[HSE12s] intermetallic Fe2CuAl3, film with its surfaces parallel to the (110) planes, about 8 Å thick, with Au for the outermost Cu: theoretical band-gap energy = 0.0 eV
[HSE06 hybrid DFT] NaLiB2C2 (Pmm2, No. 25): K0 = 151 GPa
[WC] Ca5LaN4 (C2/m), (010) surface, 7.2 Å film: WF = 0.7 eV
[rev-vdW-DF2] AgNCO (Cmcm), neutral Ag interstitial, 32-atom cell, from the pure elements (remark: doubtful: it includes the strain energy of another functional's geometry): E_form = 2.0 eV